Calculated properties

Calculations on an O monovacancy with additional H and F near the interface of amorphous InGaZnO4 capped with amorphous SiO2 (model 2) (3.2 Å into the amorphous InGaZnO4 from interface 1) with HISS (remark: one site in one model; not checked against measurements) yield a binding energy (positive if bound) relative to a free H atom and a free F atom (Fermi level at the CBM of amorphous InGaZnO4) of 6.78 eV.